DFT results

We ran phonons at Γ and the response to a field (r2SCAN) on Ca4PBr5 (space group C2/m) and found that its static relative permittivity supplied to AMSET is 7.3 and its ħω_po is 29 meV.

We ran DFT (r2SCAN) on antiperovskite Mn3IrN and found that its ρ is 10.15 g/cm3, its energy relative to competing phases is 2 meV/atom, its cohesive energy is 4.83 eV/atom and its density of states at the Fermi energy is 0.31 per eV per atom.